First-principles data

With harmonic transition-state theory on optB88-vdW//rev-vdW-DF2, we obtain for *SiH2I2 → *SiH2I + *I over Mo(321) (remark: the same calculation in rev-vdW-DF2 missed its lab check on barriers; it probably has a faster way to split; no saddle, as the path falls straight to the products; a reactant or product has no intact minimum; further bonds break past the saddle) a log10 of the backward rate constant in s⁻¹ (300 °C, per site at unit coverages) of 11.8.
Calculations on the reaction MoO2I* → MoOI* + O* on Si-terminated tetragonal MoSi2(112) with harmonic transition-state theory on r²SCAN+rVV10//rev-vdW-DF2 (remark: the same calculation in rev-vdW-DF2 missed its lab check on barriers; only an estimate, as no saddle converged) yield a log10 of the backward rate constant in s⁻¹ (300 °C, per site at unit coverages) of 6.2.
With harmonic transition-state theory on r²SCAN+rVV10//rev-vdW-DF2, we obtain for the reaction C2* → 2 C* on Ru(0001) precovered with 11.8 F per nm² (surface cell area 1.02 nm²) (remark: the same calculation in rev-vdW-DF2 missed its lab check on clean surfaces' barriers; the barrier may be too high, as the path starts above the reactants' lowest state) a log10 of the backward rate constant in s⁻¹ (300 °C, per site at unit coverages) of -3.0.